Calculated properties

crystal  space group  case  functional  remark  result  measured
L12 MnNi3  #221  -  GAM  -  density of states within about 0.4 eV of the Fermi level 0.999 states/eV per atom; spin polarisation near the Fermi level -45.95 %; largest spin moment on one atom 3.594 μB  ordered moment = 3.2 μB (for Mn, ordered alloy)
Sr5Tl3  #69  neutral point defect H_i, 32-atom cell  r2SCAN  -  largest shift of a host atom 0.210 Å  -
Sr2ZrSnO6 (010)  #14  11.5 Å film  HISS  -  ionization potential 7.5 eV  -
Sc6Te2Se  C2/m  -  PET-MAD-S 1.6 (machine-learned potential)  -  volume 23 Å³/atom  -
MgTiZn  #129  -  PET-MAD-S 1.6 (machine-learned potential)  without LO-TO splitting  highest zone-center phonon 269 cm-1  -
Sr5Au2Sn5  #12  neutral point defect V_Sr (next to 1 Au, 8 Sn and 5 Sr), 36-atom cell  r2SCAN+SOC  -  density of states within about 0.4 eV of the Fermi level 0.534 states/eV per atom  -
MgBeZn2O4  #121  neutral point defect Be_Mg, 40-atom cell, from the pure elements  PET-OMat-S (machine-learned potential)  -  formation energy 0.6 eV  -
Li4CuNBr2 (100)  #71  7.3 Å film  HISS+SOC  -  computed smallest direct gap 2.188 eV  -
CdZn2SeTe2  #119  -  HSEsol  -  computed smallest direct gap 1.548 eV; hole mass (harmonic mean over directions) 0.235 m_e  -
Pt2NiGe4 (11-20)  #166  3.9 Å film  PBEsol  doubtful: the cells may differ in a second way, such as a distortion that only some of them made, so their differences needn't come from the stated change  work function 4.6 eV  -
CaWO4 (101)  #88  9.5 Å film  HSE06  -  ionization potential 7.2 eV  -
ordered HfPtZn0.5Cd0.5  #2  -  r2SCAN  -  density of states within about 0.4 eV of the Fermi level 0.372 states/eV per atom; energy of mixing from HfPtZn and HfPtCd in the Cmcm structure 8.429 meV/atom  -